DFT results

[DFT (PBE)] hexagonal WCu5 [P6322, no. 182]: elastic tensor component C33 = 265.9 GPa, elastic tensor component C44 = 30.01 GPa, Voigt-Reuss-Hill Poisson ratio ν_VRH = 0.373, polycrystalline longitudinal sound velocity = 4.591 km s⁻¹, shear sound speed (polycrystalline) = 2.064 km s⁻¹, θ_D from the mean sound velocity = 296.4 K
[DFT (PBEsol)] tetragonal YSc2InN4 [I4/mmm, no. 139]: elastic tensor component C33 = 339.8 GPa, elastic tensor component C44 = 126.3 GPa, Voigt-Reuss-Hill Poisson ratio ν_VRH = 0.234, polycrystalline longitudinal sound velocity = 7.760 km s⁻¹, shear sound speed (polycrystalline) = 4.570 km s⁻¹, θ_D from the mean sound velocity = 651.4 K
[DFT (PBE)] hexagonal WSiC2 [P63mc, no. 186]: elastic tensor component C33 = 455.1 GPa, elastic tensor component C44 = 59.36 GPa, Voigt-Reuss-Hill Poisson ratio ν_VRH = 0.306, polycrystalline longitudinal sound velocity = 6.494 km s⁻¹, shear sound speed (polycrystalline) = 3.435 km s⁻¹, θ_D from the mean sound velocity = 502.2 K
[DFT (PBE)] Sc4O3S3 [R32]: elastic tensor component C33 = 166.9 GPa, elastic tensor component C44 = 50.83 GPa, Voigt-Reuss-Hill Poisson ratio ν_VRH = 0.320, polycrystalline longitudinal sound velocity = 7.282 km s⁻¹, shear sound speed (polycrystalline) = 3.744 km s⁻¹, θ_D from the mean sound velocity = 494.4 K
[DFT (PBE)] hexagonal Mg3ZnIn2 [P-62m, no. 189]: elastic tensor component C33 = 68.21 GPa, elastic tensor component C44 = 7.20 GPa, Voigt-Reuss-Hill Poisson ratio ν_VRH = 0.375, polycrystalline longitudinal sound velocity = 3.485 km s⁻¹, shear sound speed (polycrystalline) = 1.558 km s⁻¹, θ_D from the mean sound velocity = 185.4 K
[PBE+D3(BJ)] trigonal Bi2TeSe [P3m1, no. 156]: elastic tensor component C33 = 52.41 GPa, elastic tensor component C44 = 35.72 GPa
[DFT (PBEsol)] tetragonal MoGeSi [I4mm, no. 107]: elastic tensor component C33 = 435.3 GPa, elastic tensor component C44 = 182.7 GPa
[DFT (PBEsol)] tetragonal Hf2TiC3 [I4/mmm, no. 139]: elastic tensor component C33 = 540.9 GPa, elastic tensor component C44 = 166.8 GPa, Voigt-Reuss-Hill Poisson ratio ν_VRH = 0.203, polycrystalline longitudinal sound velocity = 6.844 km s⁻¹, shear sound speed (polycrystalline) = 4.180 km s⁻¹, θ_D from the mean sound velocity = 608.5 K
[DFT (PBEsol)] hexagonal Ta2WN3 [P-62m, no. 189]: elastic tensor component C33 = 653.4 GPa, elastic tensor component C44 = 165.2 GPa
[DFT (PBEsol)] rhombohedral NaBiTiSnO6 [R3, no. 146]: elastic tensor component C33 = 196.3 GPa, elastic tensor component C44 = 70.55 GPa, ω_max(Γ) of the simulation cell = 748.9 cm^-1, NaBiTi2O6–NaBiSn2O6 mixing energy (R3 endmembers as reference) = 15.07 meV/atom, Voigt-Reuss-Hill Poisson ratio ν_VRH = 0.293, polycrystalline longitudinal sound velocity = 5.894 km s⁻¹
[DFT (PBEsol)] rhombohedral MgZnSn2O6 [R3, no. 146]: elastic tensor component C33 = 219.8 GPa, elastic tensor component C44 = 50.59 GPa, ω_max(Γ) of the simulation cell = 610.3 cm^-1, Voigt-Reuss-Hill Poisson ratio ν_VRH = 0.320, polycrystalline longitudinal sound velocity = 6.273 km s⁻¹, shear sound speed (polycrystalline) = 3.230 km s⁻¹
[DFT (PBEsol)] TaNbC [P3m1]: elastic tensor component C33 = 482.9 GPa, elastic tensor component C44 = 102.9 GPa
[r²SCAN+rVV10] tetragonal In3Ga2P5 [I-4m2, no. 119]: elastic tensor component C33 = 116.5 GPa, elastic tensor component C44 = 52.85 GPa
[r2SCAN meta-GGA] rhombohedral Lu3AlO6 [R-3, no. 148]: elastic tensor component C33 = 238.0 GPa, elastic tensor component C44 = 75.64 GPa, Voigt-Reuss-Hill Poisson ratio ν_VRH = 0.302, polycrystalline longitudinal sound velocity = 5.717 km s⁻¹, shear sound speed (polycrystalline) = 3.042 km s⁻¹, θ_D from the mean sound velocity = 437.7 K
[DFT (PBE)] InAl3O6 [R3]: elastic tensor component C33 = 341.2 GPa, elastic tensor component C44 = 94.42 GPa, Voigt-Reuss-Hill Poisson ratio ν_VRH = 0.271, polycrystalline longitudinal sound velocity = 8.320 km s⁻¹, shear sound speed (polycrystalline) = 4.667 km s⁻¹, θ_D from the mean sound velocity = 724.2 K
[DFT-LDA] trigonal PdNiAl3 [P3m1, no. 156]: elastic tensor component C33 = 292.6 GPa, elastic tensor component C44 = 85.11 GPa
[PBE+D3(BJ)] rhombohedral ScSbSe2Te [R3m, no. 160]: elastic tensor component C33 = 60.10 GPa, elastic tensor component C44 = 28.00 GPa, Voigt-Reuss-Hill Poisson ratio ν_VRH = 0.233
[DFT (PBEsol)] rhombohedral Y2ScAlN4 [R3m, no. 160]: elastic tensor component C33 = 396.1 GPa, elastic tensor component C44 = 122.4 GPa, Voigt-Reuss-Hill Poisson ratio ν_VRH = 0.252, polycrystalline longitudinal sound velocity = 8.064 km s⁻¹, shear sound speed (polycrystalline) = 4.641 km s⁻¹, θ_D from the mean sound velocity = 670.0 K
[DFT-LDA] trigonal Sn2SSeTe2 [P3m1, no. 156]: elastic tensor component C33 = 36.33 GPa, elastic tensor component C44 = 8.33 GPa, Voigt-Reuss-Hill Poisson ratio ν_VRH = 0.340
[DFT (PBE)] CaV2As2 [P-3m1]: elastic tensor component C33 = 145.6 GPa, elastic tensor component C44 = 45.29 GPa